Calculated properties

Formula	Symmetry	Functional	Remark	net spin moment [μ_B/atom]	lab value
Ca3N	C2/m	r2SCAN	-	0.00	-
LiSb3O4Br2	Amm2	r2SCAN	-	0.00	-
rock salt chromium monotelluride	-	r2SCAN	-	2.00	CrTe (P63/mmc): saturation moment per atom = 1.25 μB (0 K)
PbZrS3	Pnma	r2SCAN	-	0.00	-
Sr6Si2NH	P4/m	r2SCAN	-	0.00	-
LaMgSiAs	P-3m1	PBEsol	-	0.00	-
LiLaSnAs	P4/nmm	r2SCAN	-	0.00	-
SrMgSnS4	I-4	r2SCAN	-	0.00	-
Ca2MgCd	Fm-3m	PBE	-	0.00	-
RbCd6	P-31m	r2SCAN+rVV10	-	0.00	-
anti-Ruddlesden-Popper Sr4P2O	-	r2SCAN+rVV10	-	0.00	-
LuHS	P63/mmc	r2SCAN+D4	-	0.00	-
Hf2BSe MAX phase	-	LDA	-	0.00	-
Sr2HgMoO6	C2/m	r2SCAN	-	0.00	-
PdAu2Hg	P4/mmm	r2SCAN	-	0.00	-
LuHg2	I4/mmm	r2SCAN	-	0.00	-
Pr4Sc3Rh5O18	P21	r2SCAN	4f moments left out	0.00	-
Cs2RbBiF6	Fm-3m	r2SCAN	-	0.00	-
NaMo2S4	R-3m	PBEsol	-	0.00	-
NaSbI4	C2/m	rev-vdW-DF2	-	0.00	-
CoTaTe2	P3m1	r2SCAN+rVV10	-	0.00	-
NaAl(SO4)2 (sodium aluminum sulfate)	P-4	r2SCAN	-	0.00	-
LuN (lutetium nitride)	Fm-3m	r2SCAN	-	0.00	-
CsScI3	P63/mmc	r2SCAN	-	0.00	-
SrSnP2S6	P21	r2SCAN+rVV10	-	0.00	-
Ga2GeS4	P-3m1	r2SCAN+rVV10	-	0.00	-
MgPd2Hg	P4/mmm	r2SCAN	-	0.00	-
Cs4Br9Cl3	Pm	r2SCAN+rVV10	-	0.00	-
ThTe2	Immm	r2SCAN+rVV10	-	0.00	-
Sc2Au	Pnma	PBEsol	-	0.00	-
Tl2MnVBr6	P21/c	r2SCAN+U+rVV10	-	0.80	-
LiRhO2	Fd-3m	r2SCAN	-	0.00	-